Computed values

According to DFT (PBEsol), ordered In0.4Ga0.4Al0.2P0.8As0.2 in Cm, monoclinic has a heat of formation of -0.32 eV/atom.
At the DFT (LDA) level, BeBrCl in Ima2, orthorhombic (remark: doubtful: it includes the strain energy of another functional's geometry) shows a heat of formation of -1.45 eV/atom.
At the DFT (PBEsol) level, Mg2ZnCd5O8 in Pm shows a heat of formation of -1.47 eV/atom.
At the DFT (PBEsol) level, AlCuTi2 in P4/mmm, tetragonal shows a heat of formation of -0.24 eV/atom.
According to DFT (LDA), Sc2PBr2Cl in Pmmm, orthorhombic has a heat of formation of -1.66 eV/atom.
At the DFT (PBE) level, CoAuAs2 in P-3m1, trigonal shows a heat of formation of -0.05 eV/atom.
According to DFT (PBEsol), ordered LiTa0.5Nb0.5O3 in R3, rhombohedral has a heat of formation of -2.70 eV/atom.
According to PBE+D3(BJ), Al6As2PSb3 in Cm, monoclinic has a heat of formation of -0.22 eV/atom.
At the DFT (PBE) level, K4Na2Al2As3P in Cm shows a heat of formation of -0.58 eV/atom.
At the MACE-MPA-0+D3(BJ) (machine-learned potential) level, In2B2AsP3 in Pm shows a heat of formation of 0.15 eV/atom.
At the DFT (r2SCAN) level, Heusler AlNi2Nb shows a heat of formation of -0.46 eV/atom.
According to DFT (PBEsol), LiNbO3-type MgSiO3 (remark: doubtful: it includes the strain energy of another functional's geometry) has a heat of formation of -2.62 eV/atom. When MgSiO3 (α1) is measured, the formation enthalpy is -1548.9 kJ/mol (298 K).
According to MACE-MPA-0+D3(BJ) (machine-learned potential), Pt3Cs2S2Se2 in Fmm2, orthorhombic has a heat of formation of -0.72 eV/atom.
At the PBEsol+D3 level, BiZnK in P4/nmm, tetragonal (remark: doubtful: it includes the strain energy of another functional's geometry) shows a heat of formation of -0.24 eV/atom.
According to MACE-MPA-0 (machine-learned potential), HfCr2 in P63/mmc has a heat of formation of -0.09 eV/atom.
According to SevenNet-l3i5 (machine-learned potential), WN in P6_3mc, hexagonal has a heat of formation of -0.13 eV/atom. As measured, WN (δ, WC-type, P-6m2) has a formation enthalpy of -24.5 kJ/mol (298 K).
According to DFT (PBE), Ti2CN in R-3m, rhombohedral (remark: doubtful: it includes the strain energy of another functional's geometry) has a heat of formation of -1.35 eV/atom.
At the MACE-MPA-0 (machine-learned potential) level, YLaSb2 in R-3m, rhombohedral shows a heat of formation of -1.22 eV/atom.
According to DFT (PBE), VTaN in P4/nmm, tetragonal has a heat of formation of -0.85 eV/atom.
According to DFT (PBE), BiSbTe4 in C2/m (remark: doubtful: it includes the strain energy of another functional's geometry) has a heat of formation of -0.04 eV/atom.
At the DFT (PBE) level, WTi in Cmmm, orthorhombic (remark: doubtful: it includes the strain energy of another functional's geometry) shows a heat of formation of 0.01 eV/atom.
At the DFT (PBEsol) level, W2ReO9 in P-3m1, trigonal (remark: doubtful: it includes the strain energy of another functional's geometry) shows a heat of formation of -2.02 eV/atom.
At the DFT (r2SCAN) level, Ru2CoPtSi8 in P2/m (remark: doubtful: it includes the strain energy of another functional's geometry) shows a heat of formation of -0.34 eV/atom.
According to MACE-MPA-0 (machine-learned potential), TaZrNb2W2 in Pmma has a heat of formation of 0.03 eV/atom.
At the MACE-MPA-0 (machine-learned potential) level, NbCrS2Se2 in P2/m, monoclinic (remark: doubtful: it includes the strain energy of another functional's geometry) shows a heat of formation of -0.69 eV/atom.
According to DFT (LDA), hexagonal MoP has a heat of formation of -0.79 eV/atom.
According to DFT (PBE), ordered K0.75Na0.25In0.5Al0.5 in P-4m2, tetragonal (remark: doubtful: it includes the strain energy of another functional's geometry) has a heat of formation of 0.13 eV/atom.
At the PET-MAD-S 1.6 (machine-learned potential) level, PdPtSi2 in Pmn2_1, orthorhombic shows a heat of formation of -0.62 eV/atom.
According to WC, AlGaInAs3 in Imm2, orthorhombic (remark: doubtful: it includes the strain energy of another functional's geometry) has a heat of formation of -0.33 eV/atom.
According to DFT (r2SCAN), monoclinic InSe (remark: doubtful: it includes the strain energy of another functional's geometry) has a heat of formation of -0.64 eV/atom. Experimentally, InSe (phase not stated) has a formation enthalpy of -28.2 kcal/mol (298 K, combustion calorimetry).
According to DFT (PBEsol), Ni3Fe3O8 in R-3m, rhombohedral (remark: doubtful) has a heat of formation of -1.12 eV/atom.
At the DFT (PBEsol) level, SnHfSrBaO6 in P2/m, monoclinic shows a heat of formation of -2.86 eV/atom.